ThSb2 (P4/nmm) was studied in r2SCAN+rVV10, where its magnetization M equals 0.00 μ_B/atom.
Within GGA-PBE, Sn2Hg3Cs2 (P-43m) is found to have a magnetization M of 0.00 μ_B/atom.
Within r2SCANh, NaBeP (P213) is found to have a magnetization M of 0.00 μ_B/atom.
La2Ir9Pb2B4 (P6/mmm) was studied in r²SCAN, where its magnetization M equals 0.00 μ_B/atom.
Within GGA-PBE, RhNb (Pmma) is found to have a magnetization M of 0.00 μ_B/atom.
Within r²SCAN, TcTl2Br6 (Fm-3m) is found to have a magnetization M of 0.00 μ_B/atom.
Fe2MnP6 (Pnnm) was studied in GGA-PBE, where its magnetization M equals 0.11 μ_B/atom.
Within GGA-PBE, Al4Pt4Tm3 (Immm) (remark: 4f moments left out) is found to have a magnetization M of 0.00 μ_B/atom.
NaClO4 (F-43m) was studied in GGA-PBE, where its magnetization M equals 0.00 μ_B/atom.
FeKO2 (Ama2) was studied in r2SCAN+U, where its magnetization M equals 0.00 μ_B/atom.
Within r²SCAN, Pd2SbSe3 (P21) is found to have a magnetization M of 0.00 μ_B/atom.
RuNi3TmB4 (Pmn21) was studied in GGA-PBE (remark: 4f moments left out), where its magnetization M equals 0.00 μ_B/atom.
Within r²SCAN, AlFe (P4/mmm) is found to have a magnetization M of 0.00 μ_B/atom.
Within r2SCAN+rVV10, CuLiO (I4/mmm) is found to have a magnetization M of 0.00 μ_B/atom.
PtNaCsSb2 (Cmcm) was studied in r2SCAN+rVV10, where its magnetization M equals 0.00 μ_B/atom.
Within r²SCAN, BiLuB2O6 (P21/c) is found to have a magnetization M of 0.00 μ_B/atom.
Within r²SCAN, Ti2HgN2Cl4 (P21/c) is found to have a magnetization M of 0.00 μ_B/atom.
PbCd(CN2)2 (I-42d) was studied in r2SCAN+rVV10, where its magnetization M equals 0.00 μ_B/atom.
Within r2SCAN+U, CrFe3O6 (R3) is found to have a magnetization M of 0.00 μ_B/atom.
CsBCl4 (Pnma) was studied in r2SCAN+rVV10, where its magnetization M equals 0.00 μ_B/atom.
Within r²SCAN, ScPt2KS6 (C2/m) is found to have a magnetization M of 0.00 μ_B/atom.
Within r²SCAN, CuRe2Nb3Ti2 (R-3m) is found to have a magnetization M of 0.00 μ_B/atom.
Within r2SCAN+U+rVV10, Rb2CoI4 (P21/m) is found to have a magnetization M of 0.00 μ_B/atom.
CrNiCa3O6 (R-3c) was studied in r²SCAN (remark: the magnetic order is undecided), where its magnetization M equals 0.00 μ_B/atom.